First-principles data

amorphous InGaZnO4 of low density (5.53 g/cm³), O atom (bonded to 2 In and 1 Ga; 2.93 Å from the defect) at an O vacancy holding one H (charge -1; as H on metal; the missing O was bonded to 2 In and 1 Zn; nearest metals Zn at 1.7 Å, In at 1.7 Å, In at 2.3 Å, Zn at 3.2 Å and In at 3.3 Å) / r2SCAN (remark: such values missed their lab check; a learned potential made the glass; metals trap two of the electrons, and in HSE06 such forms are almost never as stable as charge +1) / quadrupole coupling C_Q of ¹⁷O: 4.19 MHz / field-gradient asymmetry η: 0.23
amorphous indium-gallium oxide (3:1 In:Ga), O atom (bonded to 4 In; 3.91 Å from the defect) at interstitial H (charge -1; as a hydroxyl; nearest metals Ga at 2.5 Å, Ga at 2.5 Å, In at 2.5 Å, In at 2.6 Å and In at 2.7 Å) / r2SCAN (remark: such values missed their lab check; a learned potential made the glass; metals trap two of the electrons, and in HSE06 such forms are almost never as stable as charge +1) / quadrupole coupling C_Q of ¹⁷O: -1.76 MHz / field-gradient asymmetry η: 0.82
amorphous In-Ga-Zn oxide (In:Ga:Zn = 1:1:2), O atom (bonded to 3 In and 1 Zn; to 2 In and 1 Zn without the defect; 3.44 Å from the defect) at interstitial H (charge +1; as a hydroxyl; nearest metals Zn at 2.6 Å, In at 2.6 Å, In at 2.8 Å, Zn at 2.8 Å and Ga at 3.0 Å) / r2SCAN (remark: such values missed their lab check; a learned potential made the glass) / quadrupole coupling C_Q of ¹⁷O: 2.06 MHz / field-gradient asymmetry η: 0.36
amorphous In-Ga-Zn oxide (In:Ga:Zn = 3:1:1), O atom (bonded to 2 In and 2 Zn; 3.09 Å from the defect) at interstitial H (charge -1; as H on metal; nearest metals In at 1.8 Å, Zn at 1.9 Å, Ga at 2.7 Å, In at 2.9 Å and In at 3.3 Å) / r2SCAN (remark: such values missed their lab check; a learned potential made the glass; usually not the lowest form at this charge) / quadrupole coupling C_Q of ¹⁷O: 3.03 MHz / field-gradient asymmetry η: 0.41
amorphous indium-zinc oxide (1:3 In:Zn), O atom (bonded to 2 In and 2 Zn; 2.62 Å from the defect) at an O vacancy (charge +2; the missing O was bonded to 1 In and 4 Zn; nearest metals Zn at 2.0 Å, Zn at 2.0 Å, In at 2.3 Å, Zn at 2.8 Å and Zn at 2.9 Å) / r2SCAN (remark: such values missed their lab check; a learned potential made the glass; the sign means little, as η is near 1) / quadrupole coupling C_Q of ¹⁷O: -2.19 MHz / field-gradient asymmetry η: 0.98
amorphous indium-zinc oxide (1:1 In:Zn), O atom (bonded to 3 In and 1 Zn at 2.15 to 2.22 Å), pristine, quenched model 4 / r2SCAN with semicore states (remark: such values missed their lab check; a learned potential made the glass) / quadrupole coupling C_Q of ¹⁷O: 1.63 MHz
amorphous oxide with a metal composition of In:Ga:Zn = 2:1:1, O atom (bonded to 2 In, 2 Ga and 1 Zn at 1.97 to 2.45 Å), pristine, quenched model 4 / LAK on r2SCAN geometries (remark: such values missed their lab check; a learned potential made the glass; the sign means little, as η is near 1) / quadrupole coupling C_Q of ¹⁷O: 2.82 MHz
amorphous oxide with a metal composition of In:Ga:Zn = 3:1:2, O atom (bonded to 2 In and 2 Zn; 2.78 Å from the defect) at an O vacancy (charge +2; the missing O was bonded to 1 In, 1 Ga and 2 Zn; nearest metals Zn at 2.0 Å, Zn at 2.3 Å, In at 2.6 Å, Ga at 2.6 Å and In at 3.3 Å) / r2SCAN (remark: such values missed their lab check; a learned potential made the glass) / quadrupole coupling C_Q of ¹⁷O: -2.37 MHz / field-gradient asymmetry η: 0.88
amorphous oxide with a metal composition of In:Ga:Zn = 3:2:1, O atom (bonded to 2 In and 2 Zn; 3.18 Å from the defect) at an O vacancy holding two H (charge +2; as one H on metal and a hydroxyl; the missing O was bonded to 2 In, 1 Ga and 1 Zn; nearest metals Ga at 1.9 Å, Zn at 2.4 Å, In at 2.7 Å, In at 3.0 Å and In at 3.7 Å) / HSE06 on r2SCAN geometries (remark: such values missed their lab check; a learned potential made the glass) / quadrupole coupling C_Q of ¹⁷O: 1.81 MHz
amorphous oxide with a metal composition of In:Ga:Zn = 4:2:3, O atom (bonded to 1 In and 3 Zn at 1.89 to 2.14 Å), pristine, quenched model 4 / r2SCAN (remark: such values missed their lab check; a learned potential made the glass) / quadrupole coupling C_Q of ¹⁷O: -1.96 MHz / field-gradient asymmetry η: 0.10
amorphous oxide with a metal composition of In:Ga:Zn = 5:1:6, O atom (bonded to 2 In, 1 Ga and 1 Zn at 1.95 to 2.33 Å), pristine, quenched model 2 / r2SCAN (remark: such values missed their lab check; a learned potential made the glass) / quadrupole coupling C_Q of ¹⁷O: -1.04 MHz / field-gradient asymmetry η: 0.47
amorphous oxide with a metal composition of In:Ga:Zn = 5:1:3, O atom (bonded to 2 In and 2 Zn; 3.54 Å from the defect) at interstitial H (charge -1; as H on metal; nearest metals In at 1.8 Å, Zn at 1.9 Å, In at 2.3 Å, Ga at 2.5 Å and Zn at 3.4 Å) / HSE06 on r2SCAN geometries (remark: such values missed their lab check; a learned potential made the glass; usually not the lowest form at this charge; the sign means little, as η is near 1) / quadrupole coupling C_Q of ¹⁷O: 2.39 MHz